DFT results

Rb2KTlBr4 (P2/m) / GGA-PBEsol / G$_{Hill}$ 7.31 GPa / Young's modulus (Voigt–Reuss–Hill average) 19.02 GPa / Poisson's ratio (Hill) 0.301 / longitudinal sound velocity v$_l$ (polycrystalline) 2.517 km/s / S-wave velocity of the polycrystalline material 1.343 km/s
monoclinic Ga$_2$AlPd$_3$O$_6$ (#12) / MACE-MPA-0 (machine-learned potential) / G$_{Hill}$ 38.12 GPa / Young's modulus (Voigt–Reuss–Hill average) 102.4 GPa / highest zone-center phonon frequency of the computed cell 529.5 cm^-1 / excess enthalpy over a mechanical mixture of R$\bar{3}$m PdGaO$_2$ and R$\bar{3}$m PdAlO$_2$ 11.67 meV per atom / Poisson's ratio (Hill) 0.343 / longitudinal sound velocity v$_l$ (polycrystalline) 4.806 km/s
tetragonal CuAu$_2$Fe (#123) / EAM (force field) / G$_{Hill}$ 40.15 GPa / Young's modulus (Voigt–Reuss–Hill average) 110.3 GPa / elastic tensor component C$_{11}$ 226.2 GPa / elastic tensor component C$_{12}$ 104.2 GPa / elastic tensor component C$_{13}$ 131.5 GPa / elastic tensor component C$_{33}$ 149.0 GPa
GaVO4 (I41/a) / PET-MAD-S 1.6 (machine-learned potential) / G$_{Hill}$ 30.57 GPa / Young's modulus (Voigt–Reuss–Hill average) 76.11 GPa / elastic tensor component C$_{11}$ 181.1 GPa / elastic tensor component C$_{12}$ 108.9 GPa / elastic tensor component C$_{13}$ 33.17 GPa / elastic tensor component C$_{33}$ 19.83 GPa
tetragonal BeK$_2$O$_2$ (#139) / MACE-MPA-0 (machine-learned potential) / G$_{Hill}$ 11.59 GPa / Young's modulus (Voigt–Reuss–Hill average) 30.96 GPa / elastic tensor component C$_{11}$ 50.05 GPa / elastic tensor component C$_{12}$ 20.32 GPa / elastic tensor component C$_{13}$ 18.29 GPa / elastic tensor component C$_{33}$ 71.09 GPa
Ni3InSn2 (P6/mmm) / PET-OMat-S (machine-learned potential) / G$_{Hill}$ 49.71 GPa / Young's modulus (Voigt–Reuss–Hill average) 130.1 GPa / elastic tensor component C$_{11}$ 174.5 GPa / elastic tensor component C$_{12}$ 93.90 GPa / elastic tensor component C$_{13}$ 67.89 GPa / elastic tensor component C$_{33}$ 212.9 GPa
cubic aluminum vanadate (#216) / PET-OMat-S (machine-learned potential) / G$_{Hill}$ 25.13 GPa / Young's modulus (Voigt–Reuss–Hill average) 69.32 GPa / elastic tensor component C$_{11}$ 116.4 GPa / elastic tensor component C$_{12}$ 85.55 GPa / elastic tensor component C$_{44}$ 34.82 GPa / Poisson's ratio (Hill) 0.380
trigonal Zn$_2$Pt$_2$LaSr (#164) / PET-OMat-S (machine-learned potential) / G$_{Hill}$ 15.66 GPa / Young's modulus (Voigt–Reuss–Hill average) 43.16 GPa / elastic tensor component C$_{11}$ 102.0 GPa / elastic tensor component C$_{12}$ 78.36 GPa / elastic tensor component C$_{13}$ 43.99 GPa / elastic tensor component C$_{33}$ 53.76 GPa
Mn6FeCoNi4 (I4/mmm) / PET-OMat-S (machine-learned potential) / G$_{Hill}$ 60.72 GPa / Young's modulus (Voigt–Reuss–Hill average) 162.1 GPa / highest zone-center phonon frequency of the computed cell 273.2 cm^-1 / excess enthalpy over a mechanical mixture of P4/mmm Mn$_3$FeNi$_2$ and P4/mmm Mn$_3$CoNi$_2$ 1.364 meV per atom / Poisson's ratio (Hill) 0.335 / longitudinal sound velocity v$_l$ (polycrystalline) 5.616 km/s
rhombohedral LuCsSeTe (#160) / PET-OMat-S (machine-learned potential) / G$_{Hill}$ 18.82 GPa / Young's modulus (Voigt–Reuss–Hill average) 46.93 GPa / elastic tensor component C$_{11}$ 56.17 GPa / elastic tensor component C$_{12}$ 16.07 GPa / elastic tensor component C$_{13}$ 18.27 GPa / elastic tensor component C$_{33}$ 61.11 GPa
Sr2CaInO (P4/mmm, tetragonal) / HSE / G$_{Hill}$ 32.41 GPa / Young's modulus (Voigt–Reuss–Hill average) 77.74 GPa / elastic tensor component C$_{11}$ 68.92 GPa / elastic tensor component C$_{12}$ 18.49 GPa / elastic tensor component C$_{13}$ 33.00 GPa / elastic tensor component C$_{33}$ 91.12 GPa
cubic Sn$_2$V$_6$O (#225) / PET-OMat-S (machine-learned potential) (remark: doubtful: the cell is unstable against strain in DFT) / G$_{Hill}$ 49.05 GPa / Young's modulus (Voigt–Reuss–Hill average) 126.6 GPa / elastic tensor component C$_{11}$ 138.5 GPa / elastic tensor component C$_{12}$ 82.18 GPa / elastic tensor component C$_{44}$ 71.15 GPa / Poisson's ratio (Hill) 0.291